MACE-MPA-0 (machine-learned potential) run on ZrCo2Al (Pm-3m) finished: E_f = -0.42 eV/atom